With transition-state theory on optB88-vdW//r2SCAN+rVV10 (no better than guessing on published processes), we obtain for the initial uptake of MoCl5 after the inhibitor (dimethylamino)trimethylsilane (100 Pa; a layer with a one-molecule gap in each cell wherever it stays, which leaves bare HfO2 with none) on bare Mo(110) versus bare amorphous HfO2 (precursor partial pressure 10 Pa) (remark: r2SCAN+rVV10 missed its lab check on sticking probabilities; first steps on ideal surfaces, not a film's selectivity; one patch of a glass that a learned potential made; this approach missed its lab check on selectivity; uptake on Mo(110) may be too high; uptake on bare HfO2 may be too high) a log10 of the uptake rate on Mo(110) over that on bare HfO2 (250 °C) of 0.0, a log10 of the uptake rate on Mo(110) over that on bare HfO2 (400 °C) of 0.0 and a log10 of the uptake rate on Mo(110) over that on bare HfO2 (550 °C) of 0.0.